Calculated properties

Task: estimate the HSE12+SOC result for AgYSrSe₃ (#63).
Answer: computed smallest direct gap 2.635 eV